compound & space group & case & method & remark & result & experimental value \\
\hline
cubic IrAsTe(001) & P2₁3, no. 198 & 12.3-Å-thick slab & HSE06 & - & surface energy σ 1.22 J/m2 & - \\
tetragonal SrRh₂Sn₂(100) & P4/nmm, no. 129 & 4.5-Å-thick slab & optB88-vdW & - & work function 3.58 eV & - \\
orthorhombic Sc₃Cu(010) & Immm, no. 71 & 7.1-Å-thick slab & r2SCAN & - & work function 3.45 eV & - \\
Cu6SnO8 & Fm-3m & neutral Cu vacancy, 30-atom cell, from the pure elements & PBEsol & - & defect formation enthalpy ΔH_f 1.41 eV & - \\
Fe4CoIr7 & Cmmm & - & PBEsol & not the ground state & calculated band gap 0.00 eV & - \\
hexagonal Ta₄Rh₃ & P6/mmm, no. 191 & neutral Ta on the Rh site, cell size N_atoms = 28 & PBEsol & - & electronic density of states near the Fermi level (within about 0.4 eV) 0.820 states/eV per atom & - \\
trigonal In₅AlAs₆ & P31m, no. 157 & neutral As vacancy (site 3 of 3), 36-atom supercell, referenced to the pure elements & HSE06 & doubtful: it includes the strain energy of another functional's geometry & defect formation enthalpy ΔH_f 3.09 eV & - \\
trigonal MoSi₇C₈ & P3m1, no. 156 & B at the C position (site 2 of 8), 4.17% B substitution & PBEsol & - & electronic density of states near the Fermi level (within about 0.4 eV) 0.167 states/eV per atom & - \\
Ba2Pd4GaSb3 & P-4m2 & neutral Ba vacancy, 30-atom cell, from the pure elements & PET-MAD-S 1.6 (machine-learned potential) & - & defect formation enthalpy ΔH_f 3.89 eV & - \\
orthorhombic BaScAgS₂Se(110) & Cmcm, no. 63 & 7.7-Å-thick slab & MS-B86bl & - & CBM depth below vacuum 2.21 eV & - \\
cubic RuPtP(110) & F4̄3m, no. 216 & 3.9-Å-thick slab & HSE06 & - & work function 5.17 eV & - \\
monoclinic In₃Ga₂N₂Sb₃ & C2, no. 5 & - & N12 & - & formation enthalpy 0.11 eV atom⁻¹ & - \\
tetragonal Sc₅CoAg₄ & P4/mmm, no. 123 & - & PBEsol & - & minimum optical phonon frequency ω_min at the Γ point (imaginary modes negative) 48.18 cm⁻¹ & - \\
La3Pt3InSn2 & Amm2 & - & HSE06 & - & formation enthalpy -1.22 eV atom⁻¹ & - \\
tetragonal Pd₄Ag₅ & I4/mmm, no. 139 & - & PET-OMAD-S (machine-learned potential) & - & elastic modulus C44 69.56 GPa; ν_VRH 0.358; polycrystalline longitudinal elastic wave velocity v_l 4.253 km/s; polycrystalline transverse sound velocity 2.002 km/s; Debye temperature derived from elastic moduli 268.3 K & - \\
monoclinic La₃Cu₄Zn₇ & C2/m, no. 12 & neutral La vacancy (site 1 of 2), 28-atom supercell, referenced to the pure elements & HSE06 & doubtful: it includes the strain energy of another functional's geometry & defect formation enthalpy ΔH_f 2.62 eV & - \\
tetragonal HfZrSn(100) & P4/nmm, no. 129 & 4.1-Å-thick slab & N12 & - & surface energy σ 1.86 J/m2 & - \\
monoclinic In₂HfCl₂Br₄ & C2/m, no. 12 & - & r2SCAN & - & average electron effective mass 1.43 m₀ & - \\
Y4CTe2 & C2/m & (001) surface, 14.6 Å film & PBEsol & - & work function 2.90 eV & - \\
orthorhombic silica & Cmc2₁, no. 36 & S at the O position (site 5 of 5), 6.25% S substitution & r2SCAN & - & calculated largest energy gap near the Fermi level 5.317 eV; calculated energy gap between occupied and unoccupied states 5.317 eV & undoped SiO2 (hexagonal, P3121): band gap = 8.9 eV (direct) \\
Ca₂Pd₂Bi & - & thin film exposing the (100) face, thickness: approx. 8 Å, indexing: ordered cell, substitution: Mg for outermost Ca & HSE06 & doubtful & electronic density of states near the Fermi level (within about 0.2 eV) 0.276 states/eV per atom & - \\
tetragonal KLiCrO₄ & I4̄, no. 82 & - & PBEsol & doubtful & average electron effective mass 4.64 m₀ & - \\
orthorhombic Hg₄S₂SeTe & Amm2, no. 38 & - & Stillinger-Weber (force field) & - & G_VRH 18.96 GPa; polycrystalline Young's modulus (Hill) 51.07 GPa; maximum zone-centre vibrational frequency of the computational cell 334.4 cm⁻¹; ν_VRH 0.347; polycrystalline longitudinal elastic wave velocity v_l 3.177 km/s; polycrystalline transverse sound velocity 1.538 km/s & - \\
cubic YRhZn₄ & F4̄3m, no. 216 & Hf at the Y position, 1 out of 4 & LDA & doubtful & net spin magnetisation per cell 0.002 μB; maximum atom-resolved spin moment 0.000 μB & - \\